Calculated properties

amorphous InGaZnO4 (a-InGaZnO4), O atom (bonded to 1 In, 2 Ga and 1 Zn; 3.58 Å from the defect) at an O vacancy (charge +2; the missing O was bonded to 2 Ga and 1 Zn; nearest metals Zn at 2.1 Å, Ga at 2.4 Å, Zn at 2.9 Å, Ga at 2.9 Å and In at 3.1 Å)
functional: DFT-r2SCAN
remark: not checked against measurements; a learned potential made the glass; without the cell's charged background, about 0.2 eV higher per unit of positive charge; with the core hole its sign may differ
initial-state O 1s core-level binding energy shift relative to the O average in the defect-free film: 0.42 eV
initial-state O 1s core-level binding energy shift relative to the same atom in the defect-free structure: 0.10 eV

a-Ga-Zn-O (cation ratio Ga:Zn = 5:1), O atom (neighbours Ga at 1.85 Å (which has 5 O), Ga at 1.87 Å (4 O), Ga at 2.02 Å (5 O); 1.45 Å from the defect) at an O vacancy (charge +2; the missing O was bonded to 3 Ga; nearest metals Ga at 1.8 Å, Ga at 2.0 Å, Ga at 2.4 Å, Ga at 3.2 Å and Ga at 3.2 Å)
functional: DFT-r2SCAN
remark: not checked against measurements; a learned potential made the glass; without the cell's charged background, about 0.2 eV higher per unit of positive charge; with the core hole its sign may differ
initial-state O 1s core-level binding energy shift relative to the O average in the defect-free film: 0.23 eV
initial-state O 1s core-level binding energy shift relative to the same atom in the defect-free structure: 0.55 eV

a-Ga-Zn-O (cation ratio Ga:Zn = 2:1), O atom (bonded to 1 Ga and 2 Zn; 3.25 Å from the defect) at an O vacancy with one H 2.8 Å away (charge -1; as H on metal; the missing O was bonded to 2 Ga and 1 Zn; the metals nearest to the vacant site are Ga at 1.5 Å, Ga at 1.5 Å, Zn at 2.6 Å, Ga at 3.5 Å and Zn at 3.5 Å)
functional: DFT-r2SCAN
remark: not checked against measurements; a learned potential made the glass; metals trap two of the electrons; without the cell's charged background, about 0.2 eV higher per unit of positive charge; with the core hole its sign may differ
initial-state O 1s core-level binding energy shift relative to the O average in the defect-free film: -0.47 eV
initial-state O 1s core-level binding energy shift relative to the same atom in the defect-free structure: 0.31 eV

amorphous InGaZnO_x (In/Ga/Zn molar ratio 2/3/1), O atom (bonded to 2 In and 1 Ga; 3.26 Å from the defect) at an O vacancy (charge 0; the missing O was bonded to 3 In and 1 Ga; nearest metals In at 1.7 Å, In at 2.3 Å, Ga at 2.5 Å, Ga at 2.8 Å and In at 2.8 Å)
functional: DFT-r2SCAN
remark: not checked against measurements; a learned potential made the glass; with the core hole its sign may differ
initial-state O 1s core-level binding energy shift relative to the O average in the defect-free film: -0.34 eV
initial-state O 1s core-level binding energy shift relative to the same atom in the defect-free structure: -0.20 eV

a-In-Ga-O (cation ratio In:Ga = 1:2), O atom (bonded to 1 In and 2 Ga; 3.63 Å from the defect) at interstitial H (charge +1; as a hydroxyl; nearest metals Ga at 2.3 Å, Ga at 2.4 Å, In at 2.8 Å, Ga at 3.0 Å and Ga at 3.0 Å)
functional: DFT-r2SCAN
remark: not checked against measurements; a learned potential made the glass; without the cell's charged background, about 0.2 eV higher per unit of positive charge; with the core hole its sign may differ
initial-state O 1s core-level binding energy shift relative to the O average in the defect-free film: 0.09 eV
initial-state O 1s core-level binding energy shift relative to the same atom in the defect-free structure: 0.07 eV

amorphous InGaZnO_x (In/Ga/Zn molar ratio 1/3/6), O atom (neighbours Ga at 1.86 Å (which has 4 O), Ga at 1.89 Å (4 O), In at 2.17 Å (7 O); 3.36 Å from the defect) at an O vacancy (charge +2; the missing O was bonded to 1 Ga and 2 Zn; nearest metals Zn at 2.3 Å, Zn at 2.4 Å, Zn at 2.9 Å, Ga at 3.0 Å and Ga at 3.1 Å)
functional: DFT-r2SCAN
remark: not checked against measurements; a learned potential made the glass; includes a lasting rearrangement of the glass; without the cell's charged background, about 0.2 eV higher per unit of positive charge; with the core hole its sign may differ
initial-state O 1s core-level binding energy shift relative to the O average in the defect-free film: 0.56 eV
initial-state O 1s core-level binding energy shift relative to the same atom in the defect-free structure: 0.90 eV

a-In-Ga-O (cation ratio In:Ga = 2:1), O atom (bonded to 1 In and 2 Ga; 3.22 Å from the defect) at an O vacancy holding one H (charge +1; as H on metal; the missing O was bonded to 2 In and 1 Ga; nearest metals Ga at 1.9 Å, In at 2.1 Å, In at 2.4 Å, Ga at 3.0 Å and In at 3.1 Å)
functional: DFT-r2SCAN
remark: not checked against measurements; a learned potential made the glass; without the cell's charged background, about 0.2 eV higher per unit of positive charge; with the core hole its sign may differ
initial-state O 1s core-level binding energy shift relative to the O average in the defect-free film: 0.13 eV
initial-state O 1s core-level binding energy shift relative to the same atom in the defect-free structure: 0.05 eV

amorphous InGaZnO_x (In/Ga/Zn molar ratio 1/4/1), O atom (of a hydroxyl; neighbours Ga at 2.02 Å (which has 5 O), In at 2.17 Å (6 O), Zn at 2.23 Å (4 O); H at 0.969 Å; 0.97 Å from the defect) at interstitial H (charge -1; as a hydroxyl; nearest metals Ga at 2.5 Å, Zn at 2.7 Å, In at 2.7 Å, Ga at 3.0 Å and In at 3.0 Å)
functional: DFT-r2SCAN
remark: not checked against measurements; a learned potential made the glass; it may ionize in a larger cell; metals trap two of the electrons, and in HSE06 such forms are almost never as stable as charge +1; includes a lasting rearrangement of the glass; without the cell's charged background, about 0.2 eV higher per unit of positive charge; with the core hole its sign may differ
initial-state O 1s core-level binding energy shift relative to the O average in the defect-free film: 0.90 eV
initial-state O 1s core-level binding energy shift relative to the same atom in the defect-free structure: 0.69 eV